Calculated properties

- MnSb4O6Cl2 in P212121, #19: r2SCAN+U shifted to the HSE06 gap static index of refraction (electronic only) 2.10, high-frequency dielectric constant ε_∞ 4.40, 589 nm refractive index 2.18, birefringence in the long-wavelength limit 0.055, optical birefringence at 589 nm 0.064, ν_d 19
- monoclinic potassium tetrafluoroargentate(II): r2SCAN shifted to the HSE06 gap refractive index at 589 nm at 42° to the c axis 1.46, n (E ∥ b, λ = 589 nm) 1.57, principal refractive index at 589 nm (44° from a) 1.60
- La5GeSi2 in I4/mcm, #140: DFT (r2SCAN) Si–Si nearest-neighbor distance 2.54 Å, shortest La–Si distance 3.16 Å, shortest La–Ge distance 3.30 Å
- Al3Sc9N2 in P-3m1, #164: DFT (r2SCAN) shear modulus of elasticity 60.1 GPa, Young's modulus 148 GPa, Poisson coefficient 0.23, density 3.29 g/cm^3, inverse volume compressibility 93.0 GPa, universal anisotropy index A^U 0.40